PBEsol on HSE06 geometries gives a substitutional Al impurity at the Ga site paired with a substitutional Fe impurity at the Ga site in hexagonal GaN (charge 0, spin 5/2, about C1 symmetry, nucleus: Fe with 4 N at 1.96 to 1.97 Å, part of the defect and with the most spin) (remark: transition-metal guests' couplings missed their lab check; the orbital term is left out, and may be large) an isotropic hyperfine constant a of iron-57 of -11.4 MHz and a ⁵⁷Fe dipolar hyperfine parameter A_dip (A∥ = A_iso + 2A_dip) of 0.07 MHz.
PBEsol on HSE06 geometries predicts that Fe at a substitutional site in C in Fd-3m (charge -1, spin 1/2, about C3v symmetry, nucleus: Fe with 4 C at 1.75 Å, part of the defect and with the most spin) (remark: transition-metal guests' couplings missed their lab check; the orbital term is left out, and may be large) has an isotropic hyperfine constant a of iron-57 of 1.92 MHz and a ⁵⁷Fe dipolar hyperfine parameter A_dip (A∥ = A_iso + 2A_dip) of 19.8 MHz.